Simulation summary

ZnSeF [C2] | r2SCAN meta-GGA | Zn RMS displacement per axis at 298 K: 0.142 Å | Se RMS displacement per axis at 298 K: 0.137 Å | F RMS displacement per axis at 298 K: 0.177 Å